Calculated properties

formula	system	method	remark	estimated residual outward kinetic energy of GeCl after escape, for a recoil energy of 7.903 eV [eV]
Si0.5Ge0.5(100)-(2×1), with one Cl on each dimer atom	recoil ejection of GeCl from the surface, kick along the outward normal to the group GeCl as a whole, which has 3 Ge-Si bonds to the surface and whose Ge lies 2.09 Å below the highest atom, 1.22 nm² cell at 0 K	r²SCAN molecular dynamics	not checked against measurements	0.08